Calculated properties

compound, symmetry, functional, remark, enthalpy of mixing ΔH_mix from the C2/m end members PtTa2Se6 and PtTa2Te6 [meV atom⁻¹]
monoclinic PtTa2Te3Se3, Cm, SevenNet-0 (machine-learned potential), doubtful: it includes the strain energy of another functional's geometry, -3.096
monoclinic PtTa2Te5Se, Cm, optB88-vdW, doubtful: it includes the strain energy of another functional's geometry, 1.627